DFT results

crystal; system; method; remark; formation energy E_f [eV]
ZrSnSe4; neutral missing Se atom (site 1 of 3) in a sheet, 36-atom cell, from the pure elements; r²SCAN; doubtful; 2.8